First-principles data

compound	space group	functional	remark	energy of mixing from LiZrRhSn and NaZrRhSn in the F-43m structure [meV/atom]
Sn3Rh3Zr3Li2Na	Imm2, #44	WC	doubtful: it includes the strain energy of another functional's geometry	4.657